Task: estimate the DFT (LDA) result for a neutral Al vacancy (site 2 of 5) in WMoAl10 [P312] (36-atom cell, from the pure elements).
Answer: energy of formation 2.00 eV

Q: What does DFT-r2SCAN give for a neutral Cu vacancy in L11 NiCu [R-3m] (32-atom cell)?
A: The density of states within about 0.4 eV of the Fermi energy is 1.170 states/eV per atom.

Q: What does DFT-PBE give for ScGa₂Al₃N₆(010) surface [No. 12] (film 13.4 angstroms in thickness)?
A: The average nearest-neighbor distance ⟨d_NN⟩ is 2.009 Å, the separation of the film's two opposite outermost atomic planes is 11.88 Å and the shortest interatomic distance is 1.950 Å.

Task: estimate the DFT-PBEsol result for Sb on the Mg site (Sb_Mg) in MgIn₂HfO₆ [No. 164] (substitution level 1/4).
Answer: substitution energy E_sub 3.15 eV

Task: estimate the DFT-r2SCAN result for TiCrN₂(110) surface [No. 123] (film 4.2 angstroms in thickness).
Answer: net magnetization 0.76 μB/atom

Q: What does MACE-MPA-0+D3(BJ) (machine-learned potential) give for ordered GaP₀.₆As₀.₄ [No. 119]?
A: The formation energy from the elements is -0.37 eV/atom.

Task: estimate the PBE+D3(BJ) result for a 2D form of orthorhombic tungsten ditelluride (1L).
Answer: average nearest-neighbor distance ⟨d_NN⟩ 2.742 Å, separation of the outermost nuclei along the surface normal 4.178 Å, cell parameter a 3.443 Å and cell parameter along the b axis 6.266 Å

Q: What does DFT-PBEsol give for SnGeSi [No. 25]?
A: The density of states within about 0.4 eV of the Fermi energy is 0.109 states/eV per atom.

Q: What does DFT-PBE give for Li2TaNbO6 [Amm2]?
A: The hole conductivity effective mass (directional harmonic mean) is 3.288 m_0, the G_VRH is 20.88 GPa, the Hill-averaged Young's modulus is 56.92 GPa, the Poisson's ratio ν_H in the Hill approximation is 0.363 and the longitudinal acoustic velocity (polycrystalline average) is 4.679 km s⁻¹.

Q: What does DFT-PBEsol give for Ni₂InBi [No. 31]?
A: The atomic volume is 16.9 Å³/atom.

Task: estimate the PET-OMat-S (machine-learned potential) result for LaIrCd [No. 189].
Answer: single-crystal elastic constant C44 39.55 GPa, Γ-point frequency of the computational cell's topmost phonon branch 155.6 cm^-1, Poisson's ratio ν_H in the Hill approximation 0.352, longitudinal acoustic velocity (polycrystalline average) 3.488 km s⁻¹, polycrystalline transverse sound velocity 1.665 km s⁻¹ and θ_D^el 194.9 K

Q: What does MACE-MPA-0 (machine-learned potential) give for a neutral Mg vacancy (V_Mg) in MgTe (magnesium telluride) [No. 36] (+1.5% biaxial (101̄0) strain, 32-atom supercell, Mg-rich conditions)?
A: The energy of formation is 2.15 eV.

Task: estimate the DFT (LDA) result for a 2D form of WSeTe [No. 164] (1L) (remark: doubtful).
Answer: ionization energy 5.56 eV

Q: What does DFT-r2SCAN give for the (010) surface of ScAlN2 [Pna21] (13.7 Å film)?
A: The calculated bandgap is 3.06 eV.

Q: What does DFT-HSE06 give for a 2D form of tetradymite-type Sb₂SeTe₂ (1L)?
A: The electron affinity (EA) is 4.10 eV.

Task: estimate the DFT-PBEsol result for dhcp potassium [No. 194].
Answer: density of states within about 0.2 eV of the Fermi energy 0.796 states/eV per atom and mean carrier speed at the Fermi energy 7.771 10⁵ m/s